MgFeS₂O₈ [C2/m], (1,1) superlattice / DFT-PBEsol / magnetization M: 0.33 μB per atom
InBNAs [R3m] / DFT (r2SCAN) / mean density of states in a window of roughly ±0.4 eV centred on EF: 0.030 states/eV per atom
Ir2Cu3Ni3 [P2/m], 3 + 3 superlattice / PET-OMat-S (machine-learned potential) / volume per atom: 12.4 Å³ per atom
bct Sn [I4/mmm] / DFT (LDA) / mean density of states in a window of roughly ±0.4 eV centred on EF: 0.545 states/eV per atom / direction-averaged Drude plasma frequency: 10.66 eV / intraband plasma frequency ωp (E ∥ ab): 10.78 eV / unscreened plasma frequency along c: 10.43 eV / bulk resistivity × MFP, directional mean: 6.510 10⁻¹⁶ Ω m² / in-plane ρ0 × λ (⊥ c): 6.334 10⁻¹⁶ Ω m²
TiNbCrN3 [P-3m1] / DFT (LDA) / mean density of states in a window of roughly ±0.4 eV centred on EF: 0.551 states/eV per atom / degree of spin polarisation around EF: 19.43 % / maximum local spin moment: 1.926 μ_B
In₂IBr [C2/m], (2,2) superlattice / DFT-PBEsol / Debye temperature ΘD from the average sound velocity: 138.7 K
Fe₆NiPt [P4/mmm], (2,2) superlattice / PET-OMat-S (machine-learned potential) (remark: doubtful: it relaxed to a cell whose proportions differ from the given one's by over 8%) / volume per atom: 12.3 Å³ per atom
PdCoSi2 [Pmmn] / DFT-PBEsol / volume per atom: 12.5 Å³ per atom
Sn₄SSe₃ [Pm] / rev-vdW-DF2 / lattice parameter along the a axis: 4.429 Å / unit cell dimension b: 4.162 Å / lattice parameter c: 11.63 Å / density ρ: 5.763 g/cc / average nearest-neighbor distance ⟨dNN⟩: 2.739 Å / β angle of the conventional unit cell: 90.04 degrees
WFe2Al [Fm-3m] / DFT-PBE / magnetization M: 0.22 μB per atom
TaNbTiCN₂ [Pm], (1,1) superlattice / DFT-PBEsol / volume per atom: 11.1 Å³ per atom
WMo3 [P4/mmm] / optB88-vdW / mean density of states in a window of roughly ±0.4 eV centred on EF: 0.609 states/eV per atom